Computed values

Co4Ni2Al3In3 (I4/mmm) | HISS (remark: doubtful) | ΔH$_{mix}$ relative to Co$_{2}$NiAl$_{3}$ (P4/mmm) and Co$_{2}$NiIn$_{3}$ (P4/mmm) 29.73 meV atom⁻¹